compound  symmetry  method  result
RuCo2NiSi8  P4/mmm  GGA-PBEsol  arithmetic mean of the Voigt and Reuss shear moduli 42.35 GPa; Young's modulus (Voigt–Reuss–Hill average) 118.1 GPa; elastic modulus C$_{11}$ 234.4 GPa; elastic modulus C$_{12}$ 158.6 GPa; elastic modulus C$_{13}$ 171.0 GPa; elastic modulus C$_{33}$ 203.5 GPa
CaYIr$_2$Rh$_2$  Imm2, orthorhombic  PET-OMAD-S (machine-learned potential)  arithmetic mean of the Voigt and Reuss shear moduli 70.46 GPa; Young's modulus (Voigt–Reuss–Hill average) 185.2 GPa; maximum phonon frequency at Γ (simulation cell) 250.7 cm⁻¹; energy relative to the composition-weighted average of CaYIr$_4$ and CaYRh$_4$ in their F$\bar{4}$3m forms -2.322 meV/atom; Poisson's ratio (Hill) 0.314; longitudinal wave velocity of the polycrystalline aggregate 4.755 km s⁻¹
Hf$_2$Mn  I4/mmm, tetragonal  PET-OMat-S (machine-learned potential)  arithmetic mean of the Voigt and Reuss shear moduli 27.12 GPa; Young's modulus (Voigt–Reuss–Hill average) 75.47 GPa; elastic modulus C$_{11}$ 228.7 GPa; elastic modulus C$_{12}$ 69.90 GPa; elastic modulus C$_{13}$ 76.13 GPa; elastic modulus C$_{33}$ 156.2 GPa
ordered Ba$_{0.8}$Ca$_{0.2}$O  I4/m, tetragonal  rigid-ion Morse (force field)  arithmetic mean of the Voigt and Reuss shear moduli 32.76 GPa; Young's modulus (Voigt–Reuss–Hill average) 83.74 GPa; elastic modulus C$_{11}$ 131.6 GPa; elastic modulus C$_{12}$ 38.31 GPa; elastic modulus C$_{13}$ 20.70 GPa; elastic modulus C$_{33}$ 143.7 GPa
ordered CdS$_{0.75}$Te$_{0.25}$  Cmmm, orthorhombic  SevenNet-0 (machine-learned potential)  arithmetic mean of the Voigt and Reuss shear moduli 18.79 GPa; Young's modulus (Voigt–Reuss–Hill average) 51.26 GPa; Poisson's ratio (Hill) 0.364; longitudinal wave velocity of the polycrystalline aggregate 3.789 km s⁻¹; polycrystalline shear wave velocity 1.752 km s⁻¹; Debye characteristic temperature from elastic data 207.1 K
BaSr$_2$Ca$_3$As$_6$  R32, rhombohedral  PET-MAD-S 1.6+D3(BJ) (machine-learned potential)  arithmetic mean of the Voigt and Reuss shear moduli 26.07 GPa; Young's modulus (Voigt–Reuss–Hill average) 65.21 GPa; maximum phonon frequency at Γ (simulation cell) 235.1 cm⁻¹; energy relative to the composition-weighted average of BaCaAs$_2$ and SrCaAs$_2$ in their P$\bar{6}$m2 forms 6.650 meV/atom; Poisson's ratio (Hill) 0.251; longitudinal wave velocity of the polycrystalline aggregate 4.318 km s⁻¹
CaV$_2$O$_6$  C2/m, monoclinic  GGA-PBEsol  arithmetic mean of the Voigt and Reuss shear moduli 26.81 GPa; Young's modulus (Voigt–Reuss–Hill average) 61.13 GPa; Poisson's ratio (Hill) 0.140; longitudinal wave velocity of the polycrystalline aggregate 4.604 km s⁻¹; polycrystalline shear wave velocity 2.979 km s⁻¹
ordered Pd$_4$AuAl$_{0.5}$In$_{0.5}$  P$\bar{1}$, triclinic  MACE-MPA-0 (machine-learned potential)  arithmetic mean of the Voigt and Reuss shear moduli 37.63 GPa; Young's modulus (Voigt–Reuss–Hill average) 103.8 GPa; maximum phonon frequency at Γ (simulation cell) 192.9 cm⁻¹; energy relative to the composition-weighted average of Pd$_4$AuIn and Pd$_4$AuAl in their C2/m forms 5.791 meV/atom; Poisson's ratio (Hill) 0.380; longitudinal wave velocity of the polycrystalline aggregate 4.029 km s⁻¹
ScNbAl$_4$  F$\bar{4}$3m, cubic  PET-OMat-S (machine-learned potential)  arithmetic mean of the Voigt and Reuss shear moduli 91.96 GPa; Young's modulus (Voigt–Reuss–Hill average) 215.9 GPa; elastic modulus C$_{11}$ 234.4 GPa; elastic modulus C$_{12}$ 48.38 GPa; elastic modulus C$_{44}$ 91.25 GPa; Poisson's ratio (Hill) 0.174
Cs$_3$AgTe  P6$_3$/m, hexagonal  GGA-PBEsol  arithmetic mean of the Voigt and Reuss shear moduli 3.58 GPa; Young's modulus (Voigt–Reuss–Hill average) 9.81 GPa; elastic modulus C$_{11}$ 14.54 GPa; elastic modulus C$_{12}$ 9.95 GPa; elastic modulus C$_{13}$ 10.42 GPa; elastic modulus C$_{33}$ 26.07 GPa
Pt$_5$Pb  Cmmm, orthorhombic  PET-OMAD-S (machine-learned potential)  arithmetic mean of the Voigt and Reuss shear moduli 37.05 GPa; Young's modulus (Voigt–Reuss–Hill average) 105.0 GPa; Poisson's ratio (Hill) 0.418; longitudinal wave velocity of the polycrystalline aggregate 3.602 km s⁻¹; polycrystalline shear wave velocity 1.355 km s⁻¹; Debye characteristic temperature from elastic data 180.8 K
LiZn$_2$AlSe$_4$  I$\bar{4}$, tetragonal  optB88-vdW  arithmetic mean of the Voigt and Reuss shear moduli 21.57 GPa; Young's modulus (Voigt–Reuss–Hill average) 56.41 GPa; elastic modulus C$_{11}$ 66.71 GPa; elastic modulus C$_{12}$ 41.50 GPa; elastic modulus C$_{13}$ 38.94 GPa
ordered Cu$_2$Si$_{0.5}$Ge$_{0.5}$Se$_3$  Cm, monoclinic  GGA-PBEsol  arithmetic mean of the Voigt and Reuss shear moduli 28.20 GPa; Young's modulus (Voigt–Reuss–Hill average) 74.88 GPa; maximum phonon frequency at Γ (simulation cell) 401.9 cm⁻¹; energy relative to the composition-weighted average of Cu$_2$GeSe$_3$ and Cu$_2$SiSe$_3$ in their Imm2 forms -1.304 meV/atom; Poisson's ratio (Hill) 0.328; longitudinal wave velocity of the polycrystalline aggregate 4.461 km s⁻¹
Fe$_6$BSi$_2$  P$\bar{6}$2m, hexagonal  MACE-MPA-0 (machine-learned potential)  arithmetic mean of the Voigt and Reuss shear moduli 81.97 GPa; Young's modulus (Voigt–Reuss–Hill average) 214.7 GPa; elastic modulus C$_{11}$ 285.4 GPa; elastic modulus C$_{12}$ 139.4 GPa; elastic modulus C$_{13}$ 154.8 GPa; elastic modulus C$_{33}$ 228.9 GPa
Cd$_6$ZnSe$_7$  R3m, rhombohedral  Stillinger-Weber (force field)  arithmetic mean of the Voigt and Reuss shear moduli 30.53 GPa; Young's modulus (Voigt–Reuss–Hill average) 77.38 GPa; elastic modulus C$_{11}$ 102.1 GPa; elastic modulus C$_{12}$ 35.98 GPa; elastic modulus C$_{13}$ 31.00 GPa; elastic modulus C$_{33}$ 98.52 GPa
K$_2$Li$_2$SnTe$_4$  C222, orthorhombic  PET-OMat-S+D3(BJ) (machine-learned potential)  arithmetic mean of the Voigt and Reuss shear moduli 5.99 GPa; Young's modulus (Voigt–Reuss–Hill average) 15.71 GPa; Poisson's ratio (Hill) 0.312; longitudinal wave velocity of the polycrystalline aggregate 2.313 km s⁻¹; polycrystalline shear wave velocity 1.208 km s⁻¹; Debye characteristic temperature from elastic data 126.2 K
ordered In$_{0.5}$Ga$_{0.5}$P$_{0.5}$Sb$_{0.5}$  P222$_1$, orthorhombic  GGA-PBEsol  arithmetic mean of the Voigt and Reuss shear moduli 29.97 GPa; Young's modulus (Voigt–Reuss–Hill average) 76.62 GPa; Poisson's ratio (Hill) 0.278; estimated Vickers hardness (empirical correlation) 4.526 GPa; longitudinal wave velocity of the polycrystalline aggregate 4.323 km s⁻¹; polycrystalline shear wave velocity 2.397 km s⁻¹
Hg$_3$Cd$_3$S$_5$Se  P3m1, trigonal  PET-OMAD-S (machine-learned potential)  arithmetic mean of the Voigt and Reuss shear moduli 14.96 GPa; Young's modulus (Voigt–Reuss–Hill average) 41.28 GPa; elastic modulus C$_{11}$ 78.14 GPa; elastic modulus C$_{12}$ 50.24 GPa; elastic modulus C$_{13}$ 41.77 GPa; elastic modulus C$_{33}$ 91.46 GPa
ordered CuIn$_{0.5}$Al$_{0.5}$O$_2$  C2/m, monoclinic  r2SCAN meta-GGA  arithmetic mean of the Voigt and Reuss shear moduli 57.74 GPa; Young's modulus (Voigt–Reuss–Hill average) 154.6 GPa; Poisson's ratio (Hill) 0.338; longitudinal wave velocity of the polycrystalline aggregate 6.360 km s⁻¹; polycrystalline shear wave velocity 3.143 km s⁻¹
Na$_2$HfTeO$_6$  R$\bar{3}$, rhombohedral  MACE-MPA-0 (machine-learned potential)  arithmetic mean of the Voigt and Reuss shear moduli 67.67 GPa; Young's modulus (Voigt–Reuss–Hill average) 172.2 GPa; elastic modulus C$_{11}$ 243.4 GPa; elastic modulus C$_{12}$ 70.81 GPa; elastic modulus C$_{13}$ 74.59 GPa; elastic modulus C$_{33}$ 207.8 GPa
B3P2N  P3m1  PET-OMat-S (machine-learned potential)  arithmetic mean of the Voigt and Reuss shear moduli 125.7 GPa; Young's modulus (Voigt–Reuss–Hill average) 308.2 GPa; elastic modulus C$_{11}$ 321.1 GPa; elastic modulus C$_{12}$ 141.5 GPa; elastic modulus C$_{13}$ 68.22 GPa; elastic modulus C$_{33}$ 498.6 GPa
PbV$_2$O$_6$  P$\bar{3}$1m, trigonal  GGA-PBEsol  arithmetic mean of the Voigt and Reuss shear moduli 38.76 GPa; Young's modulus (Voigt–Reuss–Hill average) 103.6 GPa; elastic modulus C$_{11}$ 223.7 GPa; elastic modulus C$_{12}$ 122.4 GPa; elastic modulus C$_{13}$ 58.31 GPa
Ag$_2$Cu$_2$TiSe$_4$  I$\bar{4}$2m, tetragonal  MACE-MPA-0 (machine-learned potential)  arithmetic mean of the Voigt and Reuss shear moduli 16.26 GPa; Young's modulus (Voigt–Reuss–Hill average) 43.81 GPa; elastic modulus C$_{11}$ 69.28 GPa; elastic modulus C$_{12}$ 33.86 GPa; elastic modulus C$_{13}$ 37.94 GPa; elastic modulus C$_{33}$ 72.65 GPa
Y$_2$PtAu  Amm2, orthorhombic  PET-OMAD-S (machine-learned potential)  arithmetic mean of the Voigt and Reuss shear moduli 28.36 GPa; Young's modulus (Voigt–Reuss–Hill average) 77.43 GPa; Poisson's ratio (Hill) 0.365; longitudinal wave velocity of the polycrystalline aggregate 3.540 km s⁻¹; polycrystalline shear wave velocity 1.632 km s⁻¹; Debye characteristic temperature from elastic data 194.7 K